single interstitial Cu atom in a-InGaZnO₄, defect charge +2, energetically preferred site of each cell, arithmetic mean over cells
functional: DFT-r2SCAN
remark: this method missed its lab check; a learned potential made the glass
nearest-neighbour distance from Cu: 1.89 Å

rock salt ZnO with Cd on 50% of the cation sites, stress-free, one quasi-random Zn24Cd24O48 cell
functional: DFT-PBEsol
remark: not checked against measurements; an electronic state is unsure
unit-cell parameter a: 4.509 Å